Simulation summary

[DFT (r2SCAN)] monoclinic HfO2, pair made of a nitrogen substitutional on oxygen and a nitrogen substitutional on oxygen, first O site 3-coordinate by Hf, mean 2.08 Å, second O site 3-coordinate by Hf, mean 2.08 Å, spin-only moments 1 μB (charge +3) and 2 μB (charge +2), charge +3 in a higher-lying local minimum (remark: it has rearranged away from the named sites; the spin is unsure; the host also self-traps holes; such energies were too low in their lab check): vertical photoionization energy (hole release from charge +3) = 2.42 eV
[DD-r2SCAN] β-Si3N4 [P63/m], Al on Si's site next to interstitial H, net spin 0 μB at charge 0 and 1 μB at charge -1, in a metastable form at charge -1 (remark: one charge is never the lowest (negative U); such values missed their lab check): vertical photoionization energy (electron release from charge -1) = 2.64 eV, vertical emission energy if radiative (hole capture at charge -1) = 4.31 eV
[DFT (r2SCAN)] Ga1 N1, pair made of a nitrogen vacancy defect and an iron substitutional on gallium, M_tot = 4 μ_B at q = 0, M_tot = 3 μ_B at q = -1 (remark: such energies were too low in their lab check): vertical photoionization energy (electron release from charge -1) = 1.37 eV, vertical emission energy if radiative (hole capture at charge -1) = 1.00 eV